Calculated properties

Formula, Symmetry, Method, Result
BLa₂N₃Zn₂, "Immm, no. 71", r2SCAN, crystallographic density D_x 5.85 g/cm^3; energy relative to competing phases 241 meV per atom; cohesive energy of the solid 4.88 eV per atom; D(E_F) 0.14 per eV per atom
Ba₃Bi₄Sn₃, "Pm, no. 6", r2SCAN, crystallographic density D_x 6.92 g/cm^3; energy relative to competing phases 23 meV per atom; cohesive energy of the solid 3.17 eV per atom; D(E_F) 0.32 per eV per atom
O₇Sb₂Sn, "C2/c, no. 15", r2SCAN+rVV10, crystallographic density D_x 6.81 g/cm^3; energy relative to competing phases -5 meV per atom; cohesive energy of the solid 4.54 eV per atom
Ge₂N₄Ti, "I4̄2d, no. 122", r2SCAN, crystallographic density D_x 5.00 g/cm^3; energy relative to competing phases 142 meV per atom; cohesive energy of the solid 5.05 eV per atom
CrN₆Nb₁₁, "Cm, no. 8", r2SCAN, crystallographic density D_x 8.06 g/cm^3; energy relative to competing phases 53 meV per atom; cohesive energy of the solid 6.69 eV per atom; D(E_F) 0.41 per eV per atom
Ni2Hf2GeTe5, R-3m, r2SCAN+rVV10, crystallographic density D_x 8.04 g/cm^3; cohesive energy of the solid 4.55 eV per atom; D(E_F) 0.411 per eV per atom
Au₂O₆Ru, "P4̄n2, no. 118", r2SCAN, crystallographic density D_x 8.52 g/cm^3; energy relative to competing phases 85 meV per atom; cohesive energy of the solid 3.75 eV per atom
CoIrMn₂Si₂, "Pmn2₁, no. 31", r2SCAN, crystallographic density D_x 8.75 g/cm^3; energy relative to competing phases 18 meV per atom; cohesive energy of the solid 5.18 eV per atom; D(E_F) 0.19 per eV per atom
Be3WN4, I-42m, r2SCAN, crystallographic density D_x 6.21 g/cm^3; energy relative to competing phases 16 meV per atom; cohesive energy of the solid 5.77 eV per atom
InSnSiSb, P4/nmm, r2SCAN+rVV10, crystallographic density D_x 5.89 g/cm^3; energy relative to competing phases 331 meV per atom; cohesive energy of the solid 3.20 eV per atom; D(E_F) 0.45 per eV per atom
CoMnS₂, "P3m1, no. 156", r2SCAN, crystallographic density D_x 3.77 g/cm^3; cohesive energy of the solid 4.25 eV per atom
Al₂Nb₈Te₂₄V₅, "R3̄m, no. 166", r2SCAN+rVV10, crystallographic density D_x 6.59 g/cm^3; cohesive energy of the solid 4.28 eV per atom; D(E_F) 0.40 per eV per atom
AuLaS, "P6₃/mmc, no. 194", r2SCAN+rVV10, crystallographic density D_x 8.96 g/cm^3; energy relative to competing phases 160 meV per atom; cohesive energy of the solid 5.29 eV per atom; D(E_F) 0.17 per eV per atom
PdRh₂Si₃, "P2₁/c, no. 14", r2SCAN, crystallographic density D_x 7.78 g/cm^3; energy relative to competing phases -10 meV per atom; cohesive energy of the solid 5.60 eV per atom; D(E_F) 0.12 per eV per atom
S₃Se₃ThZr₂, "P31m, no. 157", r2SCAN+rVV10, crystallographic density D_x 5.33 g/cm^3; energy relative to competing phases 102 meV per atom; cohesive energy of the solid 5.71 eV per atom
awaruite (FeNi₃), -, r2SCAN, crystallographic density D_x 8.89 g/cm^3; energy relative to competing phases -29 meV per atom; cohesive energy of the solid 4.77 eV per atom; D(E_F) 0.60 per eV per atom